DFT results

LaRhIr2Ga4 intermetallic in R-3m; DFT-r2SCAN; bare conduction-electron plasma energy Ep 4.26 eV; lowest principal unscreened plasma frequency 2.35 eV; energy of the lowest-lying plasmon 16.48 eV; solar-weighted absorptance of an optically thick sample 44 %; daylight transmission at 10 nm thickness 27 %; width of the hyperbolic frequency range 0.00 eV